Calculated properties

- AcPt3 in Pm-3m: DFT (r2SCAN) cell volume per atom 20 Å³/atom
- WNiPt in Ama2: DFT (r2SCAN) volumetric mass density 17.63 g/cm³, formation energy with respect to competing phases 15 meV atom⁻¹, cohesion energy 6.30 eV atom⁻¹, density of states at the Fermi level 0.51 per eV per atom
- TlSmS2 in R-3m: r2SCAN+rVV10 formation energy -1.7 eV atom⁻¹
- LiBaYS3 in Cmcm: DFT (r2SCAN) modulus of rigidity (G) 29 GPa, Young's modulus (Y) 74 GPa